Simulation summary

When gas-phase ligand exchange between Co(CH2CHCH2)(CO)3 and Al(CH3)2Cl to form CoCl(CO)3 and Al(CH2CHCH2)(CH3)2 is calculated with ωB97X-D3(BJ), the Co–C bond distance (reacting bond, first reactant) is 1.99 Å, the Co–C Mayer bond order in the first reactant (reacting bond) is 1.93, the atomic charge of Co in the first reactant from Hirshfeld population analysis is -0.02 e, the d(Al–Cl) of the reacting bond in the second reactant is 2.11 Å, the second-reactant Mayer bond order for the Al–Cl bond that undergoes reaction is 1.14 and the Hirshfeld charge on Al in the second reactant is 0.58 e.
We ran ωB97X-D3(BJ) on the product complex of the gas-phase protolysis CoCp2 + N2H4 → Co(NH2NH)Cp + CpH (doublet state) and found that its length of the Co–C bond that is cleaved in the reaction is 3.55 Å, its Mayer bond index of the Co-C bond that the reaction cleaves is 0.00, its length of the H–N bond that is cleaved in the reaction is 2.51 Å, its Mayer bond index of the H-N bond that the reaction cleaves is 0.00, its r(Co–N) for the bond made in the reaction is 1.85 Å and its Mayer bond index of the Co-N bond that the reaction creates is 1.41.
We ran ωB97X-D3(BJ) on gaseous Co(CO)(NO)(PF3)⁺ (doublet, cation of: carbonyl(nitrosyl)(trifluorophosphine)cobalt) and found that its Co–C interatomic distance is 1.958 Å, its Co–N interatomic distance is 1.791 Å, its Co–P interatomic distance is 2.277 Å, its C-Co-N bond angle is 133 °, its C-Co-P bond angle is 102 ° and its N-Co-P bond angle is 125 °.
We ran ωB97X-D3(BJ) on the reactant complex of the gas-phase reaction CoCp(CO)2 + Si(OH)(NH2)3 → Co(OSi(NH2)3)(CO)2 + CpH (singlet; second reactant: a molecular model of a silanol on nitride; surface modeled: silicon nitride) and found that its length of the Co–C bond that is cleaved in the reaction is 2.06 Å, its Mayer bond index of the Co-C bond that the reaction cleaves is 2.16, its length of the H–O bond that is cleaved in the reaction is 0.97 Å, its Mayer bond index of the H-O bond that the reaction cleaves is 0.89, its r(Co–O) for the bond made in the reaction is 3.42 Å and its Mayer bond index of the Co-O bond that the reaction creates is 0.00.
We ran ωB97X-D3(BJ) on the transition state of the gas-phase silylation Co(CH2CHCH2)(CO)3 + SiH4 → Co(SiH3)(CO)3 + CH3CHCH2 (singlet path) and found that its breaking Co–C bond length is 2.11 Å, its Mayer bond order of the breaking Co–C bond is 0.74, its breaking H–Si bond length is 2.49 Å, its Mayer bond order of the breaking H–Si bond is 0.05, its forming Co–Si bond length is 2.28 Å and its Mayer bond order of the forming Co-Si bond is 0.81.
When the product complex of the gas-phase ligand exchange Co(CH2CHCH2)(CO)3 + AlH3 → CoH(CO)3 + AlH2(CH2CHCH2) (singlet) is calculated with ωB97X-D3(BJ), the length of the Co–C bond that is cleaved in the reaction is 3.83 Å, the Mayer bond index of the Co-C bond that the reaction cleaves is 0.00, the length of the Al–H bond that is cleaved in the reaction is 1.82 Å, the Mayer bond index of the Al-H bond that the reaction cleaves is 0.30, the r(Co–H) for the bond made in the reaction is 1.54 Å and the Mayer bond index of the Co-H bond that the reaction creates is 0.56.
We ran ωB97X-D3(BJ) on the gas-phase protolysis CoCp(CO)2 + N2H4 → Co(NH2NH)(CO)2 + CpH and found that its Co–C bond distance (reacting bond, first reactant) is 2.06 Å, its Co–C Mayer bond order in the first reactant (reacting bond) is 2.08, its atomic charge of Co in the first reactant from Hirshfeld population analysis is 0.00 e, its d(H–N) of the reacting bond in the second reactant is 1.02 Å and its second-reactant Mayer bond order for the H–N bond that undergoes reaction is 0.99.
When an intermediate of the gas-phase ligand exchange CoCp2 + AlCl3 → CoCpCl + AlCpCl2 (doublet, with both the old and the new bonds) is calculated with ωB97X-D3(BJ), the length of the Co–C bond that is cleaved in the reaction is 2.22 Å, the Mayer bond index of the Co-C bond that the reaction cleaves is 0.87, the length of the Al–Cl bond that is cleaved in the reaction is 2.21 Å, the Mayer bond index of the Al-Cl bond that the reaction cleaves is 0.76, the r(Co–Cl) for the bond made in the reaction is 2.26 Å and the Mayer bond index of the Co-Cl bond that the reaction creates is 0.58.
When gaseous Co(C2H4)⁺ (triplet, cation of: (ethylene)cobalt) is calculated with ωB97X-D3(BJ), the Co–C distance (center to ligand) is 2.096 Å.
When the transition state of the gas-phase reaction CoCp(CO)2 + Si(OH)4 → Co(OSi(OH)3)(CO)2 + CpH (triplet path; second reactant: a molecular model of a silanol, in a model with no Si-H; surface modeled: silica) is calculated with ωB97X-D3(BJ), the breaking Co–C bond length is 2.21 Å, the Mayer bond order of the breaking Co–C bond is 0.71, the breaking H–O bond length is 1.33 Å, the Mayer bond order of the breaking H–O bond is 0.29, the forming Co–O bond length is 2.03 Å and the Mayer bond order of the forming Co-O bond is 0.38.
We ran ωB97X-D3(BJ) on an intermediate of the gas-phase ligand exchange Co(CH2CHCH2)(CO)3 + Al(CH3)2Cl → CoCl(CO)3 + Al(CH2CHCH2)(CH3)2 (singlet, with both the old and the new bonds) and found that its length of the Co–C bond that is cleaved in the reaction is 2.05 Å, its Mayer bond index of the Co-C bond that the reaction cleaves is 0.88, its length of the Al–Cl bond that is cleaved in the reaction is 2.21 Å, its Mayer bond index of the Al-Cl bond that the reaction cleaves is 0.81, its r(Co–Cl) for the bond made in the reaction is 2.42 Å and its Mayer bond index of the Co-Cl bond that the reaction creates is 0.40.
When the reactant complex of the gas-phase ligand exchange Co(CH2CHCH2)(CO)3 + AlCl3 → CoCl(CO)3 + Al(CH2CHCH2)Cl2 (singlet) is calculated with ωB97X-D3(BJ), the length of the Co–C bond that is cleaved in the reaction is 2.02 Å, the Mayer bond index of the Co-C bond that the reaction cleaves is 1.96, the length of the Al–Cl bond that is cleaved in the reaction is 2.12 Å, the Mayer bond index of the Al-Cl bond that the reaction cleaves is 1.11, the r(Co–Cl) for the bond made in the reaction is 3.74 Å and the Mayer bond index of the Co-Cl bond that the reaction creates is 0.02.